Computed values

Calculations on monoclinic magnesium tantalum nitride (Mg<sub>2</sub>TaN<sub>3</sub>) [C2/c, #15] with r2SCAN (remark: without LO-TO splitting) yield a highest Γ-point phonon frequency of 813 1/cm.
Calculations on A15 Mo3Ge [Pm-3n] with r2SCAN yield a formation energy from the elements of -0.15 eV atom⁻¹. In the lab, it shows a formation enthalpy of -21 kJ/mol.